First-principles data

1. AgCu2PS4 (110) on an As2Te3 (001) substrate, fit 3: r2SCAN+rVV10 separation work 0.361 J/m^2, closest atomic contact across the interface 2.45 angstrom, interfacial dipole energy 0.301 eV
2. P4/nmm LaSF(001) on I-42d ZnGeAs2(100): r2SCAN+rVV10 separation work 0.807 J/m^2, closest atomic contact across the interface 2.44 angstrom, interfacial dipole energy 0.0342 eV
3. PbTe (110) on a GaAs (110) substrate: r2SCAN+rVV10 separation work 0.392 J/m^2, closest atomic contact across the interface 2.62 angstrom, interfacial dipole energy -0.592 eV
4. Ti2InN (0001) on an InSe (0001) [P-6m2] substrate: r2SCAN+rVV10 (remark: this method failed a lab check: work of separation) separation work 2.50 J/m^2
5. P63mc InN(10-10) on P4/nmm SmSF(001): r2SCAN+rVV10 separation work 0.871 J/m^2, closest atomic contact across the interface 2.44 angstrom, interfacial dipole energy -1.69 eV
6. Cu2CdGeS4 (110) on a ZnO (10-10) substrate: r2SCAN+rVV10 separation work 0.622 J/m^2, closest atomic contact across the interface 2.08 angstrom, interfacial dipole energy -0.132 eV
7. Fm-3m HfC(100) on F-43m BN(100): r2SCAN+rVV10 (remark: this method failed a lab check: work of separation) separation work 2.17 J/m^2
8. TiN (100) on a Sb2Te3 (0001) substrate: r2SCAN+rVV10 (remark: this method failed a lab check: work of separation) separation work 0.607 J/m^2